Computed values

Task: estimate the r2SCAN result for an O atom (bonded to 1 In and 3 Ga; 3.59 Å from the defect) at an O vacancy (charge +2; the missing O was bonded to 1 In and 2 Ga; nearest metals Ga at 2.5 Å, In at 2.7 Å, In at 3.4 Å, Ga at 3.6 Å and Ga at 3.7 Å) in In-Ga-O in the amorphous phase (In:Ga at. ratio 1:5) (remark: such values missed their lab check; a learned potential made the glass; includes a lasting rearrangement of the glass).
Answer: ¹⁷O quadrupole coupling C_Q (eQV_zz/h) 3.27 MHz and electric field gradient asymmetry parameter 0.12

Task: estimate the DD-r²SCAN result for S on O's site next to interstitial H in monoclinic HfO2 [P21/c] (on the O site with 3 Hf neighbours at a mean 2.08 Å, net spin 1 μB at charge +2 and 0 μB at charge +1) (remark: it has rearranged away from the named sites; one charge is never the lowest (negative U)).
Answer: total mass-weighted distortion ΔQ (+2/+1) 2.97 amu^½ Å and maximum displacement of any atom between the q = +2 and q = +1 geometries 0.29 Å

Task: estimate the optB86b-vdW result for a bilayer of SnSSe (S-Sn-Se from the bottom) on ZrS2 in AbC AbC stacking (sites lettered from the bottom, anions in capitals, strained to a common lattice) (remark: not checked against measurements; sensitive to the choice of valence shells).
Answer: interlayer separation measured between the facing planes of atoms 2.907 Å

Q: What does HSE06 ΔSCF on r²SCAN+rVV10 geometries give for a surface Al atom (bonded to 5 O; 2.4 Å below the adsorbate-free surface's top heavy atom) beside intact adsorbed acetic acid on bare non-crystalline Al2O3 (coverage 0.90 × 10¹⁴ cm⁻²) (remark: one small patch, and a learned potential made the glass; its calibration, in a metal, may not carry over; at best metastable, as a reacted form is lower)?
A: The binding energy Eb of the aluminum 2p3/2 level with respect to the vacuum level of the surface without adsorbates (calibrated to one measured line) is 80.14 eV.

Task: estimate the r²SCAN on HSE06 geometries result for hafnium-site scandium neighboring oxygen-site nitrogen in HfZrO4 (HZO) [Pc, No. 7] (polar orthorhombic phase, Hf and Zr in alternate (001) planes, charge +1, spin 1/2, on the O site with 2 Hf and 1 Zr at a mean 2.11 Å, about C1 symmetry, nucleus: Zr with 6 O at 2.04 to 2.24 Å and 1 N at 2.21 Å, 2.21 Å from the atom with the most spin) (remark: the isotropic part is numerically unsure by about 3 MHz; the isotropic part lacks core polarization; in a test radical the isotropic part was over 25% off the all-electron value).
Answer: a_iso(⁹¹Zr) 9.19 MHz

Q: What does PBEsol give for a foreign Zn atom on the (111) crystal face of cubic Cu (copper) [Fm-3m, No. 225] (unreconstructed (557) slab with close-packed, square-faceted ledges and 12.4 Å terraces, Zn as a ledge adatom, 1 per 7.6 Å of ledge) (remark: converged only to about 0.04 eV)?
A: The WF shift vs. the pristine surface is -0.08 eV.

Task: estimate the HSE06 result for interstitial O near the interface of Al2O3 on 4H-SiC(0001) (5.2 Å into the amorphous Al2O3 from interface 2, the C face, (000-1), of 4H-SiC against Al2O3, bonded to 2 Al at charge 0, bonded to 3 Al at charge -2) (remark: one site in one model; one charge is only metastable; its depth differs with its charge; this method missed its lab check).
Answer: -1/-2 trap level above the valence band edge of 4H-SiC -0.43 eV, -1/-2 transition level below the CBM of 4H-SiC 3.57 eV, (-1/-2) charge transition level above the VBM of amorphous Al2O3 1.54 eV and energy from the -1/-2 transition level up to the amorphous Al2O3 CBM 3.90 eV

Task: estimate the RPBE on r²SCAN geometries result for Y on Ti's site in RuTi [Pm-3m] (remark: not checked against measurements).
Answer: heat of solution of yttrium (references: bulk Y and bulk Ti) 1.74 eV

Task: estimate the HSE06 result for gallium-site silicon neighboring gallium-site manganese in GaN (gallium nitride) (global-minimum configuration found for each charge state) (remark: not checked against measurements).
Answer: change in defect formation energy at -1.5% volumetric strain under hydrostatic deformation, charge state 0 -28 meV, change in defect formation energy at +1.5% volumetric strain under hydrostatic deformation, charge state 0 25 meV, E_form(ε_biax = -2%) − E_form(ε_biax = 0), (001) plane, q = 0 -93 meV, E_form(ε_biax = +2%) − E_form(ε_biax = 0), (001) plane, q = 0 50 meV, strain-induced shift in formation energy for the lowest-energy defect orientation, uniaxial stress along [100], -1% strain, q = 0 -14 meV and strain-induced shift in formation energy for the lowest-energy defect orientation, uniaxial stress along [100], +1% strain, q = 0 10 meV

Task: estimate the PBEsol ΔSCF on r²SCAN+rVV10 geometries result for an N atom (bonded to H and 2 C, and to Si of the surface; donating an H bond to N) of intact adsorbed HNMe2 on a-Si3N4 whose surface holds 4.3 F and 4.3 NH per nm² (coverage 0.86 × 10¹⁴ cm⁻²) (remark: its lab check passed, but had no case like this; one small patch, and a learned potential made the glass; the surface is metastable, as it has a lower form).
Answer: binding energy Eb of the nitrogen 1s level with respect to the vacuum level of the surface without adsorbates (calibrated to one measured line) 405.70 eV and ΔBE(N 1s) vs. the substrate peak 2.76 eV

Q: What does HSE06 on r²SCAN+rVV10 geometries give for Al0.75Sc0.25N with dual cation substitution by Mg (8.33%) and Hf (8.33%) in the layered-hexagonal (h-BN-type) phase, layers held planar (cell and ions relaxed to zero stress, single Al28Sc12Hf4Mg4N48 SQS cell) (remark: this method missed its lab check)?
A: The calculated energy band gap (counting any defect levels) is 2.6 eV.

Q: What does r²SCAN+rVV10 give for the polar Pca2₁ phase of ZrO2 with 6.25 cat.% In and compensating vacancies on 1.56% of O sites (uniform switching with polar-spacer interchange, (001) film, ε_biax = +2%, one quasirandom Zr30In2O63 cell)?
A: The average anion displacement during polarization switching, measured against the cations is 0.506 Å and the effective charge of an anion over its travel is -1.88 e.